Relaxed structures from a DFT study of S on Ru's site at the coherent twin boundary on (10-12) in Ru (P63/mmc)

They can include metastable forms and reference structures, such as a clean host or a free molecule. Learned potentials proposed many of the starting structures, and made any amorphous part.

A guest at one site (Ru263S), relaxed in r2SCAN:
264
Lattice="8.1128 -6.3332 0 8.1128 6.3332 0 0 0 34.8499" pbc="T T T"
Ru 5.362 -0.393 0.437
Ru 10.864 -0.393 0.437
Ru 2.728 -0.4 0.458
Ru 13.497 -0.4 0.458
Ru 8.113 5.937 0.452
S 8.113 -0.332 0.92
Ru 5.406 -4.149 0.975
Ru 8.113 -4.143 0.968
Ru 10.82 -4.149 0.975
Ru 5.408 2.188 0.969
Ru 8.113 2.175 0.965
Ru 10.818 2.188 0.969
Ru 6.75 -2.157 2.022
Ru 9.476 -2.157 2.022
Ru 4.058 -2.136 2.011
Ru 12.167 -2.136 2.011
Ru 6.766 4.188 2.017
Ru 9.46 4.188 2.017
Ru 1.346 0.453 2.549
Ru 14.879 0.453 2.549
Ru 4.055 0.461 2.563
Ru 6.716 0.467 2.597
Ru 9.51 0.467 2.597
Ru 12.171 0.461 2.563
Ru 8.113 -3.86 3.612
Ru 5.419 -3.848 3.607
Ru 10.806 -3.848 3.607
Ru 5.399 2.491 3.622
Ru 8.113 2.477 3.616
Ru 10.827 2.491 3.622
Ru 2.701 -1.263 4.104
Ru 5.403 -1.267 4.116
Ru 8.113 -1.27 4.116
Ru 10.823 -1.267 4.116
Ru 13.525 -1.263 4.104
Ru 8.113 5.068 4.108
Ru 1.354 0.722 5.186
Ru 4.054 0.725 5.192
Ru 6.758 0.726 5.205
Ru 9.468 0.726 5.205
Ru 12.171 0.725 5.192
Ru 14.872 0.722 5.186
Ru 4.059 -3.03 5.724
Ru 6.761 -3.029 5.722
Ru 9.465 -3.029 5.722
Ru 12.167 -3.03 5.724
Ru 6.757 3.307 5.724
Ru 9.468 3.307 5.724
Ru 2.706 -1.03 6.687
Ru 5.408 -1.034 6.694
Ru 8.113 -1.026 6.69
Ru 10.818 -1.034 6.694
Ru 13.519 -1.03 6.687
Ru 8.113 5.301 6.684
Ru 8.113 -4.635 7.328
Ru 2.703 1.698 7.332
Ru 5.406 1.698 7.333
Ru 8.113 1.698 7.332
Ru 10.82 1.698 7.333
Ru 13.522 1.698 7.332
Ru 4.059 -2.745 8.642
Ru 6.76 -2.746 8.64
Ru 9.466 -2.746 8.64
Ru 12.167 -2.745 8.642
Ru 1.351 -0.158 8.637
Ru 4.055 -0.156 8.64
Ru 6.763 -0.156 8.642
Ru 9.463 -0.156 8.642
Ru 12.171 -0.156 8.64
Ru 14.874 -0.158 8.637
Ru 6.76 3.587 8.64
Ru 9.466 3.587 8.64
Ru 8.113 -4.64 9.947
Ru 5.408 1.696 9.949
Ru 8.113 1.698 9.947
Ru 10.818 1.696 9.949
Ru 2.704 1.694 9.951
Ru 13.522 1.694 9.951
Ru 2.704 -1.034 10.589
Ru 5.409 -1.035 10.59
Ru 8.113 -1.036 10.591
Ru 10.817 -1.035 10.59
Ru 13.522 -1.034 10.589
Ru 8.113 5.299 10.588
Ru 4.056 -3.032 11.558
Ru 6.761 -3.033 11.558
Ru 9.465 -3.033 11.558
Ru 12.169 -3.032 11.558
Ru 6.761 3.301 11.559
Ru 9.465 3.301 11.559
Ru 1.352 0.72 12.089
Ru 4.057 0.72 12.089
Ru 6.761 0.719 12.09
Ru 9.465 0.719 12.09
Ru 12.169 0.72 12.089
Ru 14.874 0.72 12.089
Ru 2.704 -1.27 13.168
Ru 5.409 -1.271 13.168
Ru 8.113 -1.271 13.168
Ru 10.817 -1.271 13.168
Ru 13.521 -1.27 13.168
Ru 8.113 5.063 13.167
Ru 5.408 -3.86 13.662
Ru 8.113 -3.859 13.662
Ru 10.817 -3.86 13.662
Ru 5.408 2.473 13.662
Ru 8.113 2.473 13.662
Ru 10.817 2.473 13.662
Ru 1.352 0.455 14.719
Ru 4.056 0.455 14.719
Ru 6.761 0.455 14.719
Ru 9.465 0.455 14.719
Ru 12.169 0.455 14.719
Ru 14.873 0.455 14.719
Ru 4.056 -2.138 15.26
Ru 6.761 -2.138 15.26
Ru 9.465 -2.138 15.26
Ru 12.169 -2.138 15.26
Ru 6.761 4.195 15.26
Ru 9.465 4.195 15.26
Ru 5.409 -4.147 16.297
Ru 8.113 -4.147 16.297
Ru 10.817 -4.147 16.297
Ru 5.409 2.186 16.297
Ru 8.113 2.187 16.296
Ru 10.817 2.186 16.297
Ru 2.704 -0.398 16.816
Ru 5.408 -0.398 16.815
Ru 8.113 -0.398 16.816
Ru 10.817 -0.398 16.815
Ru 13.521 -0.398 16.816
Ru 8.113 5.935 16.816
Ru 4.057 -2.418 17.882
Ru 6.761 -2.418 17.882
Ru 9.465 -2.418 17.882
Ru 12.169 -2.418 17.882
Ru 6.761 3.915 17.882
Ru 9.465 3.915 17.882
Ru 6.761 -5.002 18.401
Ru 9.465 -5.002 18.401
Ru 4.056 1.331 18.401
Ru 6.761 1.331 18.401
Ru 9.465 1.331 18.401
Ru 12.169 1.331 18.401
Ru 2.704 -0.677 19.438
Ru 5.409 -0.677 19.438
Ru 8.113 -0.677 19.438
Ru 10.817 -0.677 19.438
Ru 13.521 -0.677 19.438
Ru 8.113 5.656 19.438
Ru 5.408 -3.271 19.978
Ru 8.113 -3.271 19.979
Ru 10.817 -3.271 19.978
Ru 5.408 3.063 19.978
Ru 8.113 3.062 19.978
Ru 10.817 3.063 19.978
Ru 1.352 1.044 21.036
Ru 4.057 1.044 21.036
Ru 6.761 1.044 21.036
Ru 9.465 1.044 21.036
Ru 12.169 1.044 21.036
Ru 14.874 1.044 21.036
Ru 4.056 -1.546 21.53
Ru 6.761 -1.545 21.53
Ru 9.465 -1.545 21.53
Ru 12.169 -1.546 21.53
Ru 6.76 4.788 21.53
Ru 9.465 4.788 21.53
Ru 5.408 -3.536 22.609
Ru 8.113 -3.535 22.608
Ru 10.817 -3.536 22.609
Ru 5.408 2.798 22.608
Ru 8.113 2.799 22.608
Ru 10.817 2.798 22.608
Ru 8.113 -6.118 23.141
Ru 2.705 0.216 23.139
Ru 5.409 0.216 23.14
Ru 8.113 0.217 23.139
Ru 10.817 0.216 23.14
Ru 13.521 0.216 23.139
Ru 4.057 -1.782 24.109
Ru 6.761 -1.781 24.109
Ru 9.464 -1.781 24.109
Ru 12.168 -1.782 24.109
Ru 6.761 4.551 24.108
Ru 9.465 4.551 24.108
Ru 6.759 -4.512 24.749
Ru 9.467 -4.512 24.749
Ru 4.056 1.822 24.749
Ru 6.76 1.821 24.749
Ru 9.465 1.821 24.749
Ru 12.17 1.822 24.749
Ru 8.113 6.262 26.049
Ru 5.41 -2.659 26.059
Ru 8.113 -2.661 26.059
Ru 10.816 -2.659 26.059
Ru 2.704 -0.068 26.065
Ru 5.409 -0.07 26.057
Ru 8.113 -0.07 26.057
Ru 10.817 -0.07 26.057
Ru 13.522 -0.068 26.065
Ru 5.408 3.674 26.058
Ru 8.113 3.675 26.058
Ru 10.817 3.674 26.058
Ru 6.762 -4.517 27.364
Ru 9.464 -4.517 27.364
Ru 4.056 1.823 27.369
Ru 6.76 1.82 27.367
Ru 9.466 1.82 27.367
Ru 12.169 1.823 27.369
Ru 4.056 -1.787 28.01
Ru 6.762 -1.784 28.008
Ru 9.464 -1.784 28.008
Ru 12.17 -1.787 28.01
Ru 6.76 4.549 28.006
Ru 9.466 4.549 28.006
Ru 8.113 -6.114 28.987
Ru 2.703 0.211 28.97
Ru 5.406 0.215 28.974
Ru 8.113 0.215 28.972
Ru 10.82 0.215 28.974
Ru 13.523 0.211 28.97
Ru 5.41 -3.532 29.517
Ru 8.113 -3.539 29.506
Ru 10.816 -3.532 29.517
Ru 5.407 2.796 29.512
Ru 8.113 2.798 29.505
Ru 10.818 2.796 29.512
Ru 6.763 -1.55 30.587
Ru 9.462 -1.55 30.587
Ru 4.058 -1.548 30.589
Ru 12.168 -1.548 30.589
Ru 6.762 4.786 30.583
Ru 9.464 4.786 30.583
Ru 1.354 1.041 31.08
Ru 4.054 1.037 31.076
Ru 6.762 1.043 31.068
Ru 9.464 1.043 31.068
Ru 12.172 1.037 31.076
Ru 14.871 1.041 31.08
Ru 5.408 -3.27 32.138
Ru 8.113 -3.264 32.148
Ru 10.818 -3.27 32.138
Ru 8.113 3.062 32.138
Ru 5.424 3.044 32.152
Ru 10.802 3.044 32.152
Ru 2.704 -0.686 32.674
Ru 5.416 -0.679 32.68
Ru 8.113 -0.697 32.667
Ru 10.81 -0.679 32.68
Ru 13.521 -0.686 32.674
Ru 8.113 5.661 32.684
Ru 6.764 -5.007 33.719
Ru 9.461 -5.007 33.719
Ru 4.049 1.33 33.715
Ru 6.74 1.344 33.688
Ru 9.486 1.344 33.688
Ru 12.176 1.33 33.715
Ru 4.053 -2.424 34.235
Ru 6.76 -2.427 34.204
Ru 9.465 -2.427 34.204
Ru 12.172 -2.424 34.235
Ru 6.766 3.919 34.242
Ru 9.46 3.919 34.242

A guest at one site (Ru263S), relaxed in r2SCAN:
264
Lattice="8.1128 -6.3332 0 8.1128 6.3332 0 0 0 34.8499" pbc="T T T"
Ru 2.697 -0.408 0.472
Ru 5.404 -0.397 0.459
Ru 8.113 -0.39 0.468
Ru 10.821 -0.397 0.459
Ru 13.529 -0.408 0.472
Ru 8.113 5.907 0.455
S 8.113 -3.737 0.716
Ru 5.358 -4.177 1
Ru 10.868 -4.177 1
Ru 5.384 2.185 0.978
Ru 8.113 2.178 0.983
Ru 10.842 2.185 0.978
Ru 6.754 -2.152 2.023
Ru 9.472 -2.152 2.023
Ru 4.057 -2.143 2.023
Ru 12.169 -2.143 2.023
Ru 6.764 4.174 2.023
Ru 9.461 4.174 2.023
Ru 1.362 0.424 2.58
Ru 4.059 0.443 2.569
Ru 12.167 0.443 2.569
Ru 14.864 0.424 2.58
Ru 6.763 0.451 2.563
Ru 9.463 0.451 2.563
Ru 5.418 -3.878 3.624
Ru 8.113 -3.867 3.65
Ru 10.808 -3.878 3.624
Ru 5.406 2.471 3.623
Ru 8.113 2.453 3.617
Ru 10.82 2.471 3.623
Ru 2.692 -1.263 4.1
Ru 5.407 -1.285 4.12
Ru 8.113 -1.292 4.101
Ru 10.819 -1.285 4.12
Ru 13.534 -1.263 4.1
Ru 8.113 5.046 4.12
Ru 1.351 0.709 5.206
Ru 4.057 0.711 5.2
Ru 6.759 0.705 5.193
Ru 9.467 0.705 5.193
Ru 12.169 0.711 5.2
Ru 14.875 0.709 5.206
Ru 4.059 -3.044 5.724
Ru 6.76 -3.041 5.728
Ru 9.466 -3.041 5.728
Ru 12.167 -3.044 5.724
Ru 6.764 3.287 5.726
Ru 9.462 3.287 5.726
Ru 2.705 -1.052 6.692
Ru 13.521 -1.052 6.692
Ru 5.41 -1.049 6.69
Ru 8.113 -1.043 6.693
Ru 10.816 -1.049 6.69
Ru 8.113 5.284 6.7
Ru 8.113 -4.646 7.337
Ru 2.705 1.685 7.338
Ru 5.409 1.693 7.339
Ru 8.113 1.678 7.325
Ru 10.816 1.693 7.339
Ru 13.52 1.685 7.338
Ru 4.056 -2.757 8.646
Ru 12.17 -2.757 8.646
Ru 1.351 -0.166 8.643
Ru 4.06 -0.168 8.641
Ru 6.754 -0.166 8.641
Ru 9.472 -0.166 8.641
Ru 12.166 -0.168 8.641
Ru 14.875 -0.166 8.643
Ru 6.761 -2.755 8.653
Ru 9.465 -2.755 8.653
Ru 6.761 3.578 8.652
Ru 9.465 3.578 8.652
Ru 8.113 -4.648 9.958
Ru 2.704 1.684 9.956
Ru 5.408 1.686 9.954
Ru 8.113 1.679 9.958
Ru 10.818 1.686 9.954
Ru 13.522 1.684 9.956
Ru 2.705 -1.041 10.592
Ru 5.409 -1.04 10.595
Ru 8.113 -1.036 10.591
Ru 10.817 -1.04 10.595
Ru 13.521 -1.041 10.592
Ru 8.113 5.294 10.595
Ru 4.057 -3.038 11.563
Ru 6.761 -3.037 11.561
Ru 9.465 -3.037 11.561
Ru 12.169 -3.038 11.563
Ru 6.761 3.296 11.561
Ru 9.465 3.296 11.561
Ru 1.352 0.714 12.095
Ru 4.056 0.714 12.095
Ru 6.76 0.715 12.095
Ru 9.465 0.715 12.095
Ru 12.169 0.714 12.095
Ru 14.873 0.714 12.095
Ru 2.705 -1.276 13.172
Ru 5.409 -1.276 13.172
Ru 8.113 -1.276 13.173
Ru 10.817 -1.276 13.172
Ru 13.521 -1.276 13.172
Ru 8.113 5.057 13.173
Ru 5.409 -3.865 13.668
Ru 8.113 -3.864 13.666
Ru 10.817 -3.865 13.668
Ru 5.409 2.468 13.667
Ru 8.113 2.469 13.667
Ru 10.817 2.468 13.667
Ru 4.056 0.45 14.725
Ru 12.169 0.45 14.725
Ru 1.352 0.451 14.724
Ru 6.761 0.45 14.724
Ru 9.465 0.45 14.724
Ru 14.874 0.451 14.724
Ru 4.056 -2.143 15.265
Ru 6.761 -2.142 15.265
Ru 9.465 -2.142 15.265
Ru 12.169 -2.143 15.265
Ru 6.761 4.191 15.265
Ru 9.465 4.191 15.265
Ru 8.113 -4.151 16.302
Ru 5.408 -4.15 16.302
Ru 10.817 -4.15 16.302
Ru 5.409 2.183 16.302
Ru 8.113 2.183 16.302
Ru 10.817 2.183 16.302
Ru 2.704 -0.401 16.821
Ru 5.409 -0.401 16.821
Ru 8.113 -0.401 16.821
Ru 10.817 -0.401 16.821
Ru 13.521 -0.401 16.821
Ru 8.113 5.932 16.82
Ru 4.056 -2.421 17.887
Ru 6.76 -2.42 17.887
Ru 9.465 -2.42 17.887
Ru 12.169 -2.421 17.887
Ru 6.761 3.913 17.887
Ru 9.465 3.913 17.887
Ru 6.761 -5.005 18.406
Ru 9.465 -5.005 18.406
Ru 4.056 1.329 18.407
Ru 6.761 1.329 18.406
Ru 9.465 1.329 18.406
Ru 12.169 1.329 18.407
Ru 2.704 -0.679 19.444
Ru 5.408 -0.679 19.444
Ru 8.113 -0.679 19.444
Ru 10.817 -0.679 19.444
Ru 13.521 -0.679 19.444
Ru 8.113 5.654 19.444
Ru 5.409 -3.272 19.984
Ru 8.113 -3.272 19.984
Ru 10.817 -3.272 19.984
Ru 5.409 3.061 19.984
Ru 8.113 3.061 19.984
Ru 10.817 3.061 19.984
Ru 1.352 1.043 21.042
Ru 4.057 1.043 21.042
Ru 6.761 1.043 21.041
Ru 9.465 1.043 21.041
Ru 12.169 1.043 21.042
Ru 14.874 1.043 21.042
Ru 4.056 -1.546 21.536
Ru 6.76 -1.546 21.536
Ru 9.465 -1.546 21.536
Ru 12.169 -1.546 21.536
Ru 6.761 4.787 21.536
Ru 9.465 4.787 21.536
Ru 5.409 -3.536 22.615
Ru 8.113 -3.535 22.614
Ru 10.817 -3.536 22.615
Ru 5.408 2.798 22.614
Ru 8.113 2.797 22.615
Ru 10.817 2.798 22.614
Ru 8.113 -6.117 23.148
Ru 2.705 0.217 23.145
Ru 5.409 0.217 23.146
Ru 8.113 0.216 23.144
Ru 10.817 0.217 23.146
Ru 13.521 0.217 23.145
Ru 4.057 -1.78 24.115
Ru 6.76 -1.781 24.114
Ru 9.466 -1.781 24.114
Ru 12.169 -1.78 24.115
Ru 6.76 4.552 24.115
Ru 9.465 4.552 24.115
Ru 6.76 -4.509 24.755
Ru 9.465 -4.509 24.755
Ru 4.057 1.823 24.756
Ru 6.761 1.824 24.754
Ru 9.465 1.824 24.754
Ru 12.169 1.823 24.756
Ru 5.409 -2.658 26.064
Ru 8.113 -2.657 26.064
Ru 10.817 -2.658 26.064
Ru 2.704 -0.066 26.068
Ru 5.409 -0.069 26.062
Ru 8.113 -0.064 26.074
Ru 10.816 -0.069 26.062
Ru 13.522 -0.066 26.068
Ru 5.41 3.677 26.066
Ru 8.113 3.677 26.065
Ru 10.816 3.677 26.066
Ru 8.113 6.266 26.06
Ru 6.762 -4.51 27.374
Ru 9.464 -4.51 27.374
Ru 4.057 1.825 27.374
Ru 6.761 1.822 27.37
Ru 9.465 1.822 27.37
Ru 12.169 1.825 27.374
Ru 4.056 -1.781 28.015
Ru 6.761 -1.781 28.014
Ru 9.464 -1.781 28.014
Ru 12.17 -1.781 28.015
Ru 6.762 4.553 28.016
Ru 9.464 4.553 28.016
Ru 8.113 -6.109 28.996
Ru 2.705 0.217 28.98
Ru 5.409 0.218 28.984
Ru 8.113 0.22 28.98
Ru 10.817 0.218 28.984
Ru 13.521 0.217 28.98
Ru 5.408 -3.532 29.512
Ru 8.113 -3.534 29.514
Ru 10.818 -3.532 29.512
Ru 5.41 2.798 29.512
Ru 8.113 2.81 29.523
Ru 10.816 2.798 29.512
Ru 4.055 -1.547 30.592
Ru 6.76 -1.541 30.59
Ru 9.466 -1.541 30.59
Ru 12.171 -1.547 30.592
Ru 6.761 4.79 30.599
Ru 9.465 4.79 30.599
Ru 1.353 1.043 31.089
Ru 4.057 1.043 31.088
Ru 6.76 1.045 31.085
Ru 9.466 1.045 31.085
Ru 12.169 1.043 31.088
Ru 14.872 1.043 31.089
Ru 5.403 -3.268 32.136
Ru 8.113 -3.281 32.132
Ru 10.822 -3.268 32.136
Ru 8.113 3.062 32.144
Ru 5.409 3.07 32.154
Ru 10.817 3.07 32.154
Ru 2.705 -0.675 32.689
Ru 5.403 -0.668 32.679
Ru 8.113 -0.673 32.68
Ru 10.822 -0.668 32.679
Ru 13.521 -0.675 32.689
Ru 8.113 5.663 32.705
Ru 6.765 -5.017 33.735
Ru 9.461 -5.017 33.735
Ru 4.058 1.33 33.721
Ru 6.761 1.33 33.725
Ru 9.465 1.33 33.725
Ru 12.168 1.33 33.721
Ru 4.058 -2.42 34.246
Ru 6.739 -2.386 34.208
Ru 9.487 -2.386 34.208
Ru 12.167 -2.42 34.246
Ru 6.766 3.91 34.245
Ru 9.46 3.91 34.245

A guest at one site (Ru263S), relaxed in r2SCAN:
264
Lattice="8.1128 -6.3332 0 8.1128 6.3332 0 0 0 34.8499" pbc="T T T"
Ru 2.706 -0.427 0.459
Ru 5.41 -0.428 0.461
Ru 8.113 -0.427 0.462
Ru 10.816 -0.428 0.461
Ru 13.52 -0.427 0.459
Ru 8.113 5.906 0.458
Ru 5.409 -4.176 0.977
Ru 8.113 -4.18 0.978
Ru 10.816 -4.176 0.977
Ru 5.407 2.154 0.977
Ru 8.113 2.158 0.979
Ru 10.818 2.154 0.977
Ru 4.061 -2.171 2.015
Ru 6.763 -2.17 2.023
Ru 9.463 -2.17 2.023
Ru 12.165 -2.171 2.015
Ru 6.757 4.163 2.015
Ru 9.468 4.163 2.015
Ru 1.351 0.418 2.55
Ru 4.059 0.421 2.562
Ru 6.76 0.42 2.564
Ru 9.466 0.42 2.564
Ru 12.166 0.421 2.562
Ru 14.875 0.418 2.55
Ru 5.41 -3.899 3.614
Ru 8.113 -3.891 3.612
Ru 10.815 -3.899 3.614
Ru 5.404 2.436 3.613
Ru 8.113 2.43 3.606
Ru 10.821 2.436 3.613
Ru 2.716 -1.314 4.105
Ru 5.418 -1.311 4.126
Ru 8.113 -1.302 4.125
Ru 10.808 -1.311 4.126
Ru 13.51 -1.314 4.105
Ru 8.113 5.013 4.108
Ru 1.376 0.665 5.177
Ru 4.059 0.689 5.191
Ru 6.765 0.686 5.202
Ru 9.46 0.686 5.202
Ru 12.167 0.689 5.191
Ru 14.849 0.665 5.177
Ru 4.058 -3.058 5.708
Ru 6.754 -3.058 5.736
Ru 9.472 -3.058 5.736
Ru 12.167 -3.058 5.708
Ru 6.754 3.256 5.69
Ru 9.471 3.256 5.69
Ru 2.706 -1.069 6.697
Ru 5.415 -1.066 6.707
Ru 8.113 -1.065 6.713
Ru 10.811 -1.066 6.707
Ru 13.52 -1.069 6.697
Ru 8.113 5.171 6.689
S 8.113 -4.747 6.842
Ru 5.382 1.711 7.343
Ru 10.843 1.711 7.343
Ru 2.783 1.714 7.36
Ru 8.113 1.726 7.354
Ru 13.443 1.714 7.36
Ru 4.068 -0.152 8.634
Ru 12.157 -0.152 8.634
Ru 1.321 -0.073 8.595
Ru 6.765 -0.113 8.634
Ru 9.46 -0.113 8.634
Ru 14.905 -0.073 8.595
Ru 4.041 -2.731 8.655
Ru 12.185 -2.731 8.655
Ru 6.766 3.634 8.668
Ru 9.46 3.634 8.668
Ru 6.744 -2.665 8.774
Ru 9.482 -2.665 8.774
Ru 8.113 -4.654 10.021
Ru 2.699 1.714 9.966
Ru 5.406 1.704 9.972
Ru 8.113 1.722 9.961
Ru 10.819 1.704 9.972
Ru 13.527 1.714 9.966
Ru 2.678 -0.986 10.56
Ru 5.42 -1.007 10.587
Ru 8.113 -1.007 10.588
Ru 10.805 -1.007 10.587
Ru 13.547 -0.986 10.56
Ru 8.113 5.354 10.566
Ru 6.762 3.342 11.549
Ru 9.464 3.342 11.549
Ru 4.049 -2.993 11.557
Ru 6.759 -2.996 11.567
Ru 9.466 -2.996 11.567
Ru 12.176 -2.993 11.557
Ru 1.352 0.746 12.106
Ru 14.873 0.746 12.106
Ru 4.053 0.757 12.088
Ru 6.759 0.757 12.099
Ru 9.467 0.757 12.099
Ru 12.173 0.757 12.088
Ru 2.705 -1.238 13.155
Ru 5.406 -1.24 13.165
Ru 8.113 -1.241 13.169
Ru 10.82 -1.24 13.165
Ru 13.521 -1.238 13.155
Ru 8.113 5.082 13.167
Ru 5.406 -3.83 13.668
Ru 8.113 -3.832 13.673
Ru 10.82 -3.83 13.668
Ru 5.412 2.5 13.661
Ru 8.113 2.505 13.658
Ru 10.814 2.5 13.661
Ru 1.353 0.481 14.724
Ru 4.056 0.481 14.721
Ru 6.76 0.48 14.723
Ru 9.465 0.48 14.723
Ru 12.169 0.481 14.721
Ru 14.872 0.481 14.724
Ru 4.055 -2.111 15.259
Ru 6.759 -2.115 15.263
Ru 9.467 -2.115 15.263
Ru 12.171 -2.111 15.259
Ru 6.761 4.22 15.261
Ru 9.464 4.22 15.261
Ru 5.408 -4.123 16.3
Ru 8.113 -4.124 16.301
Ru 10.818 -4.123 16.3
Ru 5.409 2.211 16.296
Ru 8.113 2.207 16.301
Ru 10.817 2.211 16.296
Ru 2.704 -0.375 16.817
Ru 5.408 -0.376 16.818
Ru 8.113 -0.372 16.816
Ru 10.818 -0.376 16.818
Ru 13.521 -0.375 16.817
Ru 8.113 5.956 16.819
Ru 4.056 -2.399 17.885
Ru 6.761 -2.397 17.884
Ru 9.465 -2.397 17.884
Ru 12.17 -2.399 17.885
Ru 6.76 3.935 17.883
Ru 9.465 3.935 17.883
Ru 6.76 -4.983 18.404
Ru 9.465 -4.983 18.404
Ru 4.057 1.35 18.404
Ru 6.76 1.348 18.403
Ru 9.466 1.348 18.403
Ru 12.168 1.35 18.404
Ru 2.704 -0.661 19.443
Ru 5.408 -0.661 19.442
Ru 8.113 -0.661 19.444
Ru 10.817 -0.661 19.442
Ru 13.522 -0.661 19.443
Ru 8.113 5.673 19.442
Ru 5.409 -3.256 19.982
Ru 8.113 -3.254 19.982
Ru 10.817 -3.256 19.982
Ru 5.408 3.079 19.981
Ru 8.113 3.078 19.983
Ru 10.818 3.079 19.981
Ru 6.761 -5.276 21.039
Ru 9.465 -5.276 21.039
Ru 4.056 1.058 21.04
Ru 6.761 1.058 21.039
Ru 9.465 1.058 21.039
Ru 12.17 1.058 21.04
Ru 4.057 -1.533 21.535
Ru 6.761 -1.533 21.535
Ru 9.465 -1.533 21.535
Ru 12.169 -1.533 21.535
Ru 6.761 4.8 21.535
Ru 9.465 4.8 21.535
Ru 5.408 -3.524 22.613
Ru 8.113 -3.525 22.614
Ru 10.817 -3.524 22.613
Ru 5.409 2.809 22.613
Ru 8.113 2.809 22.612
Ru 10.817 2.809 22.613
Ru 8.113 -6.107 23.141
Ru 2.704 0.226 23.143
Ru 5.409 0.226 23.141
Ru 8.113 0.225 23.142
Ru 10.817 0.226 23.141
Ru 13.522 0.226 23.143
Ru 4.056 -1.772 24.114
Ru 6.761 -1.773 24.114
Ru 9.465 -1.773 24.114
Ru 12.169 -1.772 24.114
Ru 6.761 4.561 24.114
Ru 9.465 4.561 24.114
Ru 6.761 -4.51 24.757
Ru 9.465 -4.51 24.757
Ru 4.056 1.823 24.756
Ru 6.761 1.823 24.756
Ru 9.465 1.823 24.756
Ru 12.17 1.823 24.756
Ru 5.409 -2.66 26.061
Ru 8.113 -2.66 26.061
Ru 10.817 -2.66 26.061
Ru 2.705 -0.071 26.064
Ru 5.408 -0.071 26.064
Ru 8.113 -0.071 26.064
Ru 10.818 -0.071 26.064
Ru 13.521 -0.071 26.064
Ru 5.409 3.673 26.061
Ru 8.113 3.673 26.061
Ru 10.817 3.673 26.061
Ru 8.113 6.262 26.068
Ru 6.76 -4.515 27.375
Ru 9.465 -4.515 27.375
Ru 4.056 1.818 27.375
Ru 6.761 1.818 27.375
Ru 9.465 1.818 27.375
Ru 12.17 1.818 27.375
Ru 4.057 -1.794 28.016
Ru 6.761 -1.794 28.016
Ru 9.465 -1.794 28.016
Ru 12.169 -1.794 28.016
Ru 6.76 4.539 28.016
Ru 9.465 4.539 28.016
Ru 8.113 -6.131 28.98
Ru 2.704 0.203 28.982
Ru 5.409 0.203 28.981
Ru 8.113 0.203 28.982
Ru 10.817 0.203 28.981
Ru 13.522 0.203 28.982
Ru 5.409 -3.551 29.515
Ru 8.113 -3.551 29.515
Ru 10.817 -3.551 29.515
Ru 5.409 2.783 29.516
Ru 8.113 2.782 29.514
Ru 10.817 2.783 29.516
Ru 4.057 -1.563 30.595
Ru 6.761 -1.562 30.596
Ru 9.464 -1.562 30.596
Ru 12.169 -1.563 30.595
Ru 6.761 4.77 30.594
Ru 9.465 4.77 30.594
Ru 1.352 1.024 31.089
Ru 4.056 1.025 31.088
Ru 6.76 1.025 31.088
Ru 9.465 1.025 31.088
Ru 12.169 1.025 31.088
Ru 14.874 1.024 31.089
Ru 5.408 -3.292 32.147
Ru 8.113 -3.291 32.146
Ru 10.817 -3.292 32.147
Ru 5.408 3.041 32.145
Ru 8.113 3.04 32.145
Ru 10.818 3.041 32.145
Ru 2.704 -0.699 32.687
Ru 5.409 -0.701 32.687
Ru 8.113 -0.699 32.687
Ru 10.817 -0.701 32.687
Ru 13.522 -0.699 32.687
Ru 8.113 5.633 32.686
Ru 6.761 -5.026 33.725
Ru 9.464 -5.026 33.725
Ru 4.056 1.306 33.723
Ru 6.761 1.306 33.724
Ru 9.464 1.306 33.724
Ru 12.169 1.306 33.723
Ru 4.057 -2.445 34.244
Ru 6.76 -2.445 34.247
Ru 9.465 -2.445 34.247
Ru 12.169 -2.445 34.244
Ru 6.761 3.89 34.244
Ru 9.465 3.89 34.244
